| compound | space group | method | volume [Å³ per atom] |
|---|---|---|---|
| Cd3(BO3)(PO4) | Pna21 | DFT-r2SCAN | 12.5 |